Calculated properties

[DFT-PBEsol] Rh (space group Fm-3m), kink in the {100}-microfaceted close-packed step (A step) on the (111) surface, non-reconstructed (9 7 13) vicinal model, 6.7 Å between kinks, 8.9 Å terraces (remark: the same calculation in r2SCAN+rVV10 missed its lab check): formation energy per kink = 232 meV, average thermal kink spacing estimated at 25 °C for non-interacting kinks = 1100 nm, average thermal kink spacing estimated at 200 °C for non-interacting kinks = 39 nm, average thermal kink spacing estimated at 400 °C for non-interacting kinks = 7.5 nm
[LDA on rescaled PBEsol geometries] Cu (space group Fm-3m), kink in the close-packed type-B ledge, whose riser is a triangular microfacet, on the (111) surface, non-reconstructed (17 19 9) vicinal model, 11.4 Å between kinks, 7.3 Å terraces (remark: the same calculation in r2SCAN+rVV10 missed its lab check; not converged with the slab's thickness or the k-mesh): formation energy per kink = 159 meV, average thermal kink spacing estimated at 25 °C for non-interacting kinks = 62 nm, average thermal kink spacing estimated at 200 °C for non-interacting kinks = 6.5 nm, average thermal kink spacing estimated at 400 °C for non-interacting kinks = 2.2 nm